* rhombohedral CaMg2Ag2Sn2 [R-3m], (01-12) face, terminated by Ag over Mg: DFT (r2SCAN) work function 4.0 eV
* tetragonal AgZn2AlSe4 [I-42m], F_Se center: hybrid DFT (HSE06) transition level above valence band (+1/-1) 2.04 eV, transition level below conduction band (+1/-1) 0.17 eV
* orthorhombic ordered TiGe0.5Si1.5 [C2221], (110) face, terminated by 2 Si over 2 Ti: DFT (r2SCAN) work function 4.3 eV
* tetragonal YIrIn5 [P4/mmm], (001) face, terminated by half a layer of Ir over 2 In: DFT (r2SCAN) work function 4.3 eV
* monoclinic SrCa5O6 [C2/m], V_Sr center: r2SCAN with HSE06 band edges emission width at 300 K (electron capture at charge -1) 0.58 eV
* W0.25Cr0.75 [Im-3m], random alloy: DFT (r2SCAN) mixing energy 125.9 meV/atom, interaction parameter 0.671 eV per shared site, net spin moment 0.00 μB/atom, density 10.38 g/cm³, volume above Vegard's law -0.7 %
* ScNi2Si2 [I4/mmm], (103) surface, ending in Ni over Si: DFT (r2SCAN) tensile surface stress averaged over directions 0.8 N/m
* RbPaS3 [Pm-3m], interstitial H: r2SCAN+rVV10 with HSE06 band edges unpaired electrons (charge +1) 0.00, unpaired electrons (charge 0) 1, unpaired electrons (charge -1) 0.00
* Ti0.25Sc0.75B2 [P6/mmm], random mixed crystal: DFT (r2SCAN) mixing energy 16.7 meV/atom, interaction parameter 0.268 eV per shared site, density 3.86 g/cm³, volume above Vegard's law -0.1 %
* Ruddlesden-Popper SrLa2Al2O7, (001) face, terminated by O over La, from the bulk band edges: DFT (r2SCAN) electron affinity 0.9 eV
* AlF3 [Pm-3m], (210) surface, ending in half a plane of AlF2 over F, from the bulk band edges: DFT (r2SCAN) ionization energy 12.0 eV
* Sr2InIrO6 [P21/c], (001) surface, ending in 2 O over InIr and, on the other side, ending in Sr2O2 over 2 O: DFT (r2SCAN) mean surface energy 1.26 J/m², mean tensile surface stress averaged over directions 0.9 N/m